LaMoB4 in Pbam was studied in r²SCAN, where its m$_e$* equals 0.66 m₀.